Calculated properties

ωB97M-V//ωB97X-D3(BJ) gives gaseous FeF2(CO)2 (name: dicarbonyldifluoroiron) (remark: a ground state's spin is unsure) a change in the cation's energy on relaxing from the neutral's geometry of -0.31 eV.
rev-vdW-DF2 predicts that the band of the O-H stretch of hydrogen-bonded OH bonded to Si (one mode per cell) at the reacting site after the step O-MoCl4* + H2O → O-MoCl3(OH)* + HCl (earlier: MoCl5 binds at O-H and loses Cl as HCl) on Q³ α-cristobalite SiO2(101) surface (4.9 SiOH nm⁻²) (1.6 nm² cell) (remark: the product may have lower forms) has a mean length of the stretching bonds of 0.982 Å.
PBE0-D3(BJ)//ωB97X-D3(BJ) predicts that gaseous HfF⁺ (singlet, cation of: hafnium monofluoride) has an electronic energy of the triplet relative to the singlet of 0.12 eV.
optB86b-vdW on r²SCAN geometries predicts that manganese diffusion by exchange with a vacancy in TiN (Fm-3m) (on N's site, paired with a vacancy of N) (remark: the same calculation in r2SCAN missed its lab check) has an activation energy of diffusion at a fixed vacancy concentration of 2.19 eV.
ωB97M-V/C-PCM//B3LYP-D4 gives the aqueous cleavage of the Si-F bond of Si(OSiH3)3-F (a cluster model of fluorinated SiO2) by water (helped by NH3) (3 further explicit waters, etchant at 1 mol/L, associative path) (remark: this method missed its lab check; the change with temperature is unreliable) a log10 of the Eyring rate per bond in s⁻¹ (80 °C, 1 mol/L of etchant) of 3.4.
CCSD(T)//ωB97X-D3(BJ) predicts that the electron-attachment-induced cleavage of vapor-phase ScHCl2 into neutral ScCl2 and the atomic hydrogen anion (remark: not checked against measurements) has a thermochemical threshold energy at 0 K of 2.54 eV.
PBEsol + Landauer transport predicts that the Σ79 (10 7 3)[-111] symmetric tilt grain boundary in bcc Mo (remark: the same calculation in r2SCAN missed its lab check) has a specific resistance of 0.752 fΩ m², a mean electron reflection probability of 48.0 % and a Landauer conductance per area of 0.6392 ×10¹⁵ S/m².
rev-vdW-DF2 gives solid Cu2(C10H17N2)2 (C10H17N2 has SMILES CC1(C)CC2CC(C)(C)[N-]C2=N1) (molecular crystal, space group Pbca, 4 formula units per primitive cell) a density of 1.417 g/cm³, a shortest lattice constant of 10.648 Å, a middle lattice constant of 11.341 Å, a longest lattice constant of 17.766 Å and a lowest optical phonon wavenumber at Γ of 23 cm-1.
ωB97M-V/C-PCM//B3LYP-D4 gives the aqueous cleavage of the Si-Si bond of SiH3-SiH3 (a cluster model of silicon) by F⁻ with NH4⁺ (3 further explicit waters, etchant at 1 mol/L, its parts already together, a second alternative to the lowest path found, associative path) (remark: this method missed its lab check) a Gibbs energy barrier at 25 °C (largest rise from the reactants or any minimum reached first) of 98.6 kJ/mol.
PBEsol ΔSCF on r²SCAN geometries predicts that Ge_Si–Ga_Si in diamond cubic Si (charge -1, atom: Ge with 3 Si at 2.38 Å and 1 Ga at 2.42 Å, part of the defect) (remark: such values missed their lab check; one k-point can split like atoms by about 0.3 eV) has a core-level Ge 2p binding-energy shift (relative to Ge on Si's site at charge 0) of -0.62 eV.
HSE06-D3(BJ)//r²SCAN+rVV10 predicts that the reaction I* + H* → HI(g) (recombinative desorption) at the two atoms of one dimer (Ge-I and Ge-H) on otherwise H-terminated Si(001)-(2×1) (2.36 nm² cell) (remark: r2SCAN+rVV10 missed its lab check on barriers; a lower path may exist; a spin crossing wasn't calculated) has an activation barrier of 2.56 eV, a reverse barrier (from an intermediate) of 0.35 eV and an overall barrier (largest rise from any state to a later one, desorption included) of 2.62 eV.
r²SCAN on HSE06 geometries gives H_i–C_N in 2H-AlN (charge +1, spin 1/2, about Cs symmetry, nucleus: Al with 3 N at 1.84 to 1.85 Å and 1 C at 2.22 Å, 2.22 Å from the atom with the most spin) (remark: the isotropic part lacks core polarization) an isotropic ²⁷Al hyperfine coupling a of -27.5 MHz and an axial ²⁷Al hyperfine coupling b (A∥ = a + 2b) of 9.83 MHz.
DFT (PBEsol) gives the point defect Sb_Sn in rutile SnO2 (P4_2/mnm) (charge +1) an on-site force constant of Sb (softest direction) of 26.8 eV/Å², an on-site force constant of Sb (intermediate direction) of 30.8 eV/Å² and an on-site force constant of Sb (stiffest direction) of 40.3 eV/Å².
rev-vdW-DF2//r²SCAN+rVV10 predicts that the reaction HfCp(NMe2)3 → Hf(C5H5)(NMe2)2* + NMe2* (HfCp(NMe2)3 = (cyclopentadienyl)tris(dimethylamido)hafnium) on bare C54-TiSi2(001) (1.57 nm² cell) (remark: not checked against measurements; other bonds change too; the slab has a lower form) has a reaction energy (from the separated reactants to the adsorbed products) of -2.52 eV.
DFT (PBEsol) gives pseudomorphic Re/Cu(111) (remark: the same calculation in r2SCAN+rVV10 missed its lab check on wetting) an energy per atom to add monolayer 1 from the unstrained bulk metal (negative if it wets) of 1.14 eV, an energy per atom to add monolayer 2 from the unstrained bulk metal of 0.70 eV, an energy per atom to add monolayer 3 from the unstrained bulk metal of 0.68 eV, a change in surface energy from the first monolayer, against the bulk metal of 3.33 J/m², a binding energy per atom of the first monolayer against free atoms (positive if bound) of 7.64 eV and an energy per atom to bury the first monolayer under the substrate's top layer of -0.01 eV.
B2GP-PLYP-D3(BJ)//ωB97X-D3(BJ) predicts that the reaction CoH(CO)(g) + e⁻ → CoH⁺(g) + CO(g) + 2e⁻ (remark: not checked against measurements) has a thermochemical threshold energy at 0 K of 9.85 eV.